Computed values

a bilayer of GaSe-type Ga2SSe (S-Ga-Ga-Se from the bottom) on HfS2 midway between AbC AccA and AbC BaaB stacking, sites lettered from the bottom, anions in capitals, strained to a common lattice / rev-vdW-DF2 (remark: not checked against measurements; sensitive to the choice of valence shells) / energy relative to AbC AccA stacking 17.81 meV per unit cell / van der Waals gap (distance between facing atomic planes) 3.162 angstrom